Compound & Space group & Case & Theory & Remark & Result \\
\hline
La$_{2}$InSi & P4/mmm & constrained to the La$_{2}$InGa lattice & DFT (PBEsol) & doubtful & average Fermi velocity 2.844 10⁵ m/s \\
MgScCuPt & P4mm & - & hybrid DFT (HSE06) & doubtful & average Fermi velocity 6.486 10⁵ m/s \\
L12 TiPd$_{3}$ & - & +0.75% (111) biaxial strain & DFT (PBEsol) & - & average Fermi velocity 2.044 10⁵ m/s; E(ε) − E(0) 2.085 meV per atom; avg. in-plane stress (+ = tension) 3.019 GPa \\
TiPtAu$_{2}$ & P4/mmm & - & DFT (r2SCAN) & - & average Fermi velocity 2.417 10⁵ m/s; spin polarization near the Fermi level 75.45 %; orientationally averaged unscreened plasma frequency 4.214 eV \\
MgVPd2 & P4/mmm & - & DFT (r2SCAN) & doubtful & average Fermi velocity 3.608 10⁵ m/s \\
hcp cobalt & - & ε_[1$\bar{1}$00] = -2%, uniaxial & DFT (r2SCAN) & doubtful & average Fermi velocity 3.664 10⁵ m/s \\
AgAl & I41/amd & on the lattice of AgIn & DFT (PBEsol) & doubtful & average Fermi velocity 9.831 10⁵ m/s \\
LaYCu$_{2}$ & Fm$\bar{3}$m & - & WC & doubtful & average Fermi velocity 3.494 10⁵ m/s \\
Ca$_{2}$PdIn & P4/mmm & - & r²SCAN-L & doubtful & average Fermi velocity 6.972 10⁵ m/s \\
CaTiPd2 & P4/mmm & - & DFT (PBEsol) & doubtful & average Fermi velocity 3.164 10⁵ m/s \\
SnBi3 & Pmm2 & - & HSEsol & doubtful & average Fermi velocity 9.099 10⁵ m/s \\
CoPd3 & Pm-3m & - & DFT (PBEsol) & doubtful & average Fermi velocity 2.306 10⁵ m/s \\